Q: What does HSE06 give for interstitial O at the NiSi₂(110)/Si(110) interface (1.59×10¹⁴ atoms/cm²) (remark: an idealized interface; the same calculation in r2SCAN failed its lab check)?
A: The segregation energy (from the interior of Si) is -0.04 eV, the segregation energy (from the interior of NiSi2) is -1.55 eV, the partition energy (inside NiSi2 less inside Si) is 1.51 eV and the shift of the electron barrier (doped less clean) is -0.06 eV.

Q: What does r2SCAN with HSE06 band edges give for Au2Ga on InAlP2(001) (remark: this method failed its lab check)?
A: The electron barrier is 1.29 eV and the hole barrier is 0.94 eV.

Task: estimate the r2SCAN+rVV10 result for Ni₃Sn₄(100) [C2/m] covered by MoO₂(100) [P4₂/mnm].
Answer: shortest distance across 1.77 Å and contact potential 2.00 eV

Q: What does r2SCAN give for amorphous Zr0.8Be0.2O1.8 on GaN (remark: a learned potential made the glass)?
A: The insulator density is 5.064 g/cm³ and the insulator's optical permittivity is 4.366.

Task: estimate the r2SCAN result for a-ZrO₂ with a Mo₃Si overlayer (remark: a learned potential made the glass; this method failed a lab check: effective work function on HfO₂).
Answer: effective work function 4.167 eV

Q: What does r2SCAN+rVV10 with dielectric-dependent hybrid r2SCAN band edges give for a CuGaSe₂(101) [I4̄2d]/ZnGeP₂(101) [I4̄2d] stack, coincidence cell 2 (remark: this method missed its lab check)?
A: The valence offset (film less substrate) is -0.25 eV and the conduction offset (film less substrate) is -0.80 eV.

Task: estimate the r2SCAN result for PdBi2 on SiGe(110).
Answer: interface energy 0.56 J/m²

Task: estimate the r2SCAN+rVV10 result for Sn₂S₃(001) [Pnma] covered by PdCoO₂(0001) [R3̄m] (remark: this method failed a lab check: work of separation).
Answer: work of separation 2.13 J/m²